1. diffusion of the pair of substitutional Ti and a vacancy on Al sites along the Σ5 (310)[001] symmetric tilt grain boundary in CsCl-type IrAl: RPBE (remark: not checked against measurements) barrier height for diffusive migration along [001] 2.02 eV, barrier height for diffusive migration along [1-30] 4.07 eV, lowest-direction migration energy relative to bulk -1.27 eV, migration barrier in the easiest direction minus the bulk's, plus the segregation energy -1.57 eV
2. CH3CH(CH3)OH adsorbed on Ir(111) already carrying 2.9 CH2CHCH2 adsorbates per square nanometre, surface cell area 1.03 nm²: optB88-vdW//rev-vdW-DF2 (remark: the same calculation in rev-vdW-DF2 missed its lab check on clean surfaces; the layer rearranges into a higher form than its reference, and a lower one may exist) adsorption energy ΔE_ads (exothermic negative) -0.60 eV, weakening of adsorption relative to the clean surface (positive if weaker) 0.31 eV
3. reaction Ru(Me-amd)2(CO)2* + O* → Ru(Me-amd)2(CO)* + CO2* on Ru(10-15) precovered with 5.9 O per nm², 1.69 nm² cell, Me-amd: N,N'-dimethylacetamidinate: RPBE//rev-vdW-DF2 (remark: the layer rearranges into a higher form than its reference, and a lower one may exist; the search may have missed a lower arrangement of the layer; the barrier may be too low, as DFT didn't follow the whole path; DFT didn't follow the whole path) ΔE‡ from the separately adsorbed reactants 1.68 eV
4. a-InGaZnO4 with each replaced O exchanged for 2 F, 7.7 per nm², starting from the bare surface, recoil ejection of ZnF from the surface, kick along the outward normal to the group ZnF as a whole with ligands that it shared with its neighbours, which has 1 Zn-O, 3 Zn-F and 1 F-Ga bonds to the surface and whose Zn lies 1.01 Å below the highest atom, 1.16 nm² cell at 0 K, one trajectory after a recoil of 7.113 eV: r2SCAN molecular dynamics (remark: may be off, as the trajectory didn't conserve energy well; a learned potential made the glass) ZnF2 desorption angle, measured from the normal as it comes clear 30 deg, in-plane translational energy of ZnF2 on leaving the surface 0.22 eV, kinetic energy of ZnF2 in its center-of-mass frame as it clears the surface 0.74 eV, lattice kinetic energy as the departing ZnF2 clears the slab 0.88 eV, max. displacement in the slab as the ZnF2 group gets clear 1.23 Å